First-principles data

1. GeSi$_3$ (P3m1, trigonal), -2.4% equibiaxial strain in (0001): Tersoff (force field) lowest optical phonon frequency at Γ (imaginary shown as negative) 149.9 1/cm
2. Y2ScInN4 (R-3m): DFT (r2SCAN) lowest optical phonon frequency at Γ (imaginary shown as negative) 95.04 1/cm
3. trigonal PbCdI4 (P3m1, trigonal), (0001)-plane biaxial strain: +1.2%: DFT (LDA) lowest optical phonon frequency at Γ (imaginary shown as negative) 16.61 1/cm
4. HfSiCSn (P3m1, trigonal): PET-OMat-S (machine-learned potential) (remark: doubtful: the cell's symmetry or starting geometry may have kept it from a lower structure) lowest optical phonon frequency at Γ (imaginary shown as negative) 61.74 1/cm
5. TaPb$_2$ScO$_6$ (Pmm2, orthorhombic), -0.5% equibiaxial strain in (001): DFT-PBEsol lowest optical phonon frequency at Γ (imaginary shown as negative) -69.76 1/cm, ⟨ε$_∞$⟩ 6.402, long-wavelength index of refraction (isotropic average) 2.530; vs expt.: unstrained TaPb2ScO6 (perovskite): refractive index = 2.471 (single crystal, at 633 nm, prism critical angle)
6. SnGeSi$_8$ (R3m, rhombohedral): GFN1-xTB (tight binding) lowest optical phonon frequency at Γ (imaginary shown as negative) 38.94 1/cm
7. SnGeS$_2$Se$_2$ (Pm, monoclinic), +0.8% axial strain in the [001] direction: PBE+D3(BJ) lowest optical phonon frequency at Γ (imaginary shown as negative) 73.44 1/cm
8. Al$_2$ScBP$_4$ (P3m1, trigonal): PET-MAD-S 1.6 (machine-learned potential) lowest optical phonon frequency at Γ (imaginary shown as negative) -27.08 1/cm
9. Si$_5$C$_3$ (P$\bar{4}$3m, cubic), (001) in-plane biaxial strain of +3%, no out-of-plane cell relaxation: non-SCC DFTB (tight binding) lowest optical phonon frequency at Γ (imaginary shown as negative) 233.3 1/cm
10. hcp Cu (P6$_3$/mmc, hexagonal), external pressure of 6 GPa: PET-OMAD-S (machine-learned potential) lowest optical phonon frequency at Γ (imaginary shown as negative) 110.4 1/cm
11. NiZrSi$_4$ (R$\bar{3}$m, rhombohedral): MACE-MPA-0 (machine-learned potential) lowest optical phonon frequency at Γ (imaginary shown as negative) 103.6 1/cm
12. CdAgHf$_2$ (P4mm, tetragonal), +1.5% equibiaxial strain in (001): DFT-PBE (remark: doubtful: differences from other cells or methods may come from unequal k-meshes, smearings or other settings) lowest optical phonon frequency at Γ (imaginary shown as negative) 82.20 1/cm
13. LaBa$_3$Si$_8$ (Cmmm, orthorhombic): SevenNet-l3i5 (machine-learned potential) lowest optical phonon frequency at Γ (imaginary shown as negative) 51.99 1/cm
14. Mo$_2$W (P$\bar{3}$m1, trigonal), +1% equibiaxial strain in (0001): DFT (r2SCAN) lowest optical phonon frequency at Γ (imaginary shown as negative) 175.9 1/cm
15. Sn$_2$Ge$_3$Pb$_3$ (P3m1, trigonal): DFT-PBE lowest optical phonon frequency at Γ (imaginary shown as negative) 20.09 1/cm
16. CoZnF$_4$ (Cmmm, orthorhombic): DFT-PBEsol lowest optical phonon frequency at Γ (imaginary shown as negative) 66.54 1/cm
17. cubic InN, (001) in-plane biaxial strain of -4.5%, no out-of-plane cell relaxation: DFT (LDA) lowest optical phonon frequency at Γ (imaginary shown as negative) 529.7 1/cm
18. CoAlNi (P3m1): SevenNet-0 (machine-learned potential) lowest optical phonon frequency at Γ (imaginary shown as negative) 135.8 1/cm
19. MoW$_3$GeSi$_7$ (I4mm, tetragonal): SevenNet-0 (machine-learned potential) lowest optical phonon frequency at Γ (imaginary shown as negative) 65.82 1/cm
20. ordered PbSe$_{0.25}$S$_{0.25}$Te$_{0.5}$ (P4/mmm): DFT (LDA) lowest optical phonon frequency at Γ (imaginary shown as negative) -67.29 1/cm
21. Cd$_3$Se$_2$Te (P3m1, trigonal), +2% equibiaxial strain in (0001): DFT (LDA) lowest optical phonon frequency at Γ (imaginary shown as negative) 27.99 1/cm
22. Hg$_3$S$_2$Se (P3m1, trigonal): MACE-MPA-0 (machine-learned potential) lowest optical phonon frequency at Γ (imaginary shown as negative) 20.85 1/cm
23. Al$_6$WNb (P4/mmm, tetragonal), external pressure of 4 GPa: PET-OMat-S (machine-learned potential) lowest optical phonon frequency at Γ (imaginary shown as negative) 121.4 1/cm
24. CuIrLa$_2$Sb$_4$ (P$\bar{4}$m2, tetragonal): PET-OMat-S (machine-learned potential) lowest optical phonon frequency at Γ (imaginary shown as negative) -31.45 1/cm
25. ZnCdS$_2$ (P$\bar{4}$m2, tetragonal), external pressure of 4.5 GPa: DFT (r2SCAN) lowest optical phonon frequency at Γ (imaginary shown as negative) 62.32 1/cm, ⟨ε$_∞$⟩ 5.499, long-wavelength index of refraction (isotropic average) 2.345
26. Al4PAs2Sb (Pmm2), +2.4% uniaxial strain along [100], other dimensions held: DFT-PBEsol lowest optical phonon frequency at Γ (imaginary shown as negative) 68.06 1/cm
27. Ga4TeSe3 (P3m1): PBE+D3(BJ) lowest optical phonon frequency at Γ (imaginary shown as negative) 18.62 1/cm
28. Cd$_2$SeTe (R3m, rhombohedral), +1.2% equibiaxial strain in (0001): bond-order (force field) lowest optical phonon frequency at Γ (imaginary shown as negative) 56.51 1/cm
29. MgKSb (P4/nmm, tetragonal), cell parameters taken from KMgBi: DFT-PBEsol lowest optical phonon frequency at Γ (imaginary shown as negative) 73.36 1/cm
30. layered LiCoO2 (R-3m), -1.5% biaxial strain in the (11-20) plane: PET-MAD-S 1.6 (machine-learned potential) lowest optical phonon frequency at Γ (imaginary shown as negative) 241.4 1/cm
31. ordered Ba$_{0.5}$Ca$_{0.5}$ZrO$_{3}$ (I$\bar{4}$2m): MACE-MPA-0 (machine-learned potential) lowest optical phonon frequency at Γ (imaginary shown as negative) -110.5 1/cm
32. Nb2CrCo3 (P63/mmc): PET-OMat-S (machine-learned potential) lowest optical phonon frequency at Γ (imaginary shown as negative) 92.61 1/cm